Calculated properties

| Compound | System | Theory | Remark | Result |
|---|---|---|---|---|
| α-quartz SiO2(10-10) with 7.6 vicinal silanols per nm² | etch step (*O)3SiF + HF(g) + H2O(g) → (*O)2SiF2 + *OH + H2O(g) (HF breaking the Si-O back bond, with H2O as the proton's relay), 1.31 nm^2 surface supercell | r2SCAN+rVV10 | this method missed its lab check on barriers; a higher saddle may lie on the way; a lower path may exist; the reference surface relaxed to a lower form | activation energy from the adsorbed state 1.62 eV; energy of the transition state relative to the isolated reactants 0.18 eV; barrier for the reverse step, starting from the adsorbed products 0.73 eV |
| H-covered Si(001)-2×1 with unrebonded SB steps | reaction SiH4(g) + H* → SiH3* + H2(g) (exchange with a surface group; the molecule's Si atom gives one of its own H atoms to the leaving group, and takes the surface's) at a surface Si atom at a step's edge, periodic surface cell, 4.73 nm² | HSE06-D3(BJ)//r2SCAN+rVV10 | not checked against measurements; a lower path may exist | activation energy from the adsorbed state 2.36 eV; apparent activation energy (TS relative to the separated reactants) 2.09 eV; ΔE‡_rev (adsorbed products) 2.29 eV; overall activation energy, largest rise from any state to a later one, with desorption included 2.36 eV |